First-principles data

| Crystal | Space group | Case | Method | Energy relative to the unstrained cell [meV/atom] | Shear stress [GPa] |
|---|---|---|---|---|---|
| Ca2Pd2Zn | Immm | shear strain of +5.4% between the [010] and [100] directions | MACE-MPA-0 (machine-learned potential) | 6.749 | 1.838 |